First-principles data

When HfTiTaN3 (space group P-3m1, No. 164) (+1.5% biaxial strain in the (0001) plane, other dimensions held) is calculated with DFT (LDA), the DOS near EF (about ±0.4 eV) is 0.393 states/eV per atom and the half-trace of the in-plane stress tensor (compression negative) is 10.12 GPa.